compound & system & functional & remark & result \\
\hline
Ru (0001), bare & reaction Ru(dmbd)(CO)3 → Ru(dmbd)(CO)2* + CO* (Ru(dmbd)(CO)3 = tricarbonyl(2,3-dimethylbutadiene)ruthenium) at a full inhibitor layer of ethanol (bound by EtOH → C2H5O* + ½ H2; 5.7 per nm²), 1.57 nm² cell, gas at 10 Pa & transition-state theory on r2SCAN+rVV10 & not checked against measurements; from a constrained structure, not a true saddle; the inhibitors move aside, over an unknown barrier; the top may be a constrained point on the way into the layer; with estimated vibrations & Arrhenius activation energy referenced to the adsorbed state at 250 °C 1.19 eV; log10 of the attempt frequency for reaction from the adsorbed state in s⁻¹ at 250 °C 12.1; log10[k(250 °C)/s⁻¹] for the adsorbed precursor state reacting 0.7; log10 of the rate constant of the reverse reaction in s⁻¹ at 250 °C -6.8; base-10 logarithm of the reactive sticking coefficient, 250 °C -14.1 \\
amorphous SiO2 with 4.1 OH/nm² & reaction [CO2]H* + RuO4 → [CO2]ORuO2(OH)* at a full inhibitor layer of HCOOH (bound by HCOOH + OH* → CHO2* + H2O; 4.1 per nm²), less one molecule per cell,, 1.45 nm² cell, gas at 10 Pa & transition-state theory on HSE06-D3(BJ)//r2SCAN+rVV10 & not checked against measurements; one patch of a glass that a learned potential made; the reference layer relaxed to a lower form; the slab has a lower form; with estimated vibrations & Arrhenius activation energy referenced to the adsorbed state at 250 °C 0.75 eV; log10[k(250 °C)/s⁻¹] for the adsorbed precursor state reacting 4.5; log10 of the rate constant of the reverse reaction in s⁻¹ at 250 °C -13.5; base-10 logarithm of the reactive sticking coefficient, 250 °C -5.2 \\
W (110), bare & reaction ZrCl4 → ZrCl3* + Cl* at a full inhibitor layer of butanethiol (bound by BuSH → C4H9* + S* + ½ H2; 2.7 per nm²), 1.48 nm² cell, gas at 10 Pa & transition-state theory on rev-vdW-DF2//r2SCAN+rVV10 & not checked against measurements; from a constrained structure, not a true saddle; the inhibitors move aside, over an unknown barrier; the top may be a constrained point on the way into the layer; with estimated vibrations & Arrhenius activation energy referenced to the adsorbed state at 250 °C 0.84 eV; log10[k(250 °C)/s⁻¹] for the adsorbed precursor state reacting 5.3; log10 of the rate constant of the reverse reaction in s⁻¹ at 250 °C 6.1; log10 of the one-way (forward) rate per site in s⁻¹ at 250 °C, with no reverse reaction -0.9 \\
amorphous Si3N4 with 4.3 NH2 and 4.3 NH per nm² & reaction N-H* + Hf(MeCp)2Me(OMe) → N-Hf(MeCp)2(OMe)* + CH4 (Hf(MeCp)2Me(OMe) = methoxo(methyl)bis(methylcyclopentadienyl)hafnium) at a full inhibitor layer of acetylacetone (enol) (bound by Hacac + NH2* → C5H7O2* + NH3; 3.4 per nm²), less one molecule per cell,, 1.16 nm² cell, gas at 10 Pa & transition-state theory on optB88-vdW//r2SCAN+rVV10 & not checked against measurements; an unconfirmed saddle; its edge-sharing tetrahedra may be unusually reactive; one patch of a glass that a learned potential made; the slab has a lower form; with estimated vibrations & Arrhenius activation energy referenced to the adsorbed state at 250 °C 2.12 eV; log10[k(250 °C)/s⁻¹] for the adsorbed precursor state reacting -10.2; log10 of the rate constant of the reverse reaction in s⁻¹ at 250 °C 3.0; base-10 logarithm of the reactive sticking coefficient, 250 °C -18.4 \\
bare Cu(111) & reaction Ta(NMe2)5 → C10H29N5Ta* + H* (by C-H scission; Ta(NMe2)5 = pentakis(dimethylamido)tantalum) at a full inhibitor layer of acetic acid (bound by AcOH → C2H3O2* + ½ H2; 6.7 per nm²), 1.48 nm² cell, gas at 10 Pa & transition-state theory on r2SCAN+rVV10 & not checked against measurements; a higher saddle may lie on the way; the inhibitors move aside, over an unknown barrier; with estimated vibrations & Arrhenius activation energy referenced to the adsorbed state at 250 °C 2.54 eV; log10 of the attempt frequency for reaction from the adsorbed state in s⁻¹ at 250 °C 14.1; log10[k(250 °C)/s⁻¹] for the adsorbed precursor state reacting -10.3; base-10 logarithm of the reactive sticking coefficient, 250 °C -25.3 \\
amorphous HfO2 with 6.7 OH/nm² & reaction O-H* + Hf(NEtMe)4 → O-Hf(NEtMe)3* + HNEtMe (Hf(NEtMe)4 = tetrakis(ethylmethylamido)hafnium) at a full inhibitor layer of butanethiol (bound by BuSH + OH* → C4H9S* + H2O; 3.3 per nm²), less one molecule per cell,, 1.19 nm² cell, gas at 10 Pa & transition-state theory on ωB97M-V//r2SCAN+rVV10 & not checked against measurements; one patch of a glass that a learned potential made; with estimated vibrations & Arrhenius activation energy referenced to the adsorbed state at 250 °C 0.11 eV; log10[k(250 °C)/s⁻¹] for the adsorbed precursor state reacting 9.9; log10 of the rate constant of the reverse reaction in s⁻¹ at 250 °C 5.1; activation energy from the local Arrhenius slope for gaseous product desorption at 250 °C 0.31 eV; decadic logarithm of the rate constant for release of the gaseous product from the surface in s⁻¹ at 250 °C 11.9; base-10 logarithm of the reactive sticking coefficient, 250 °C 0.0 \\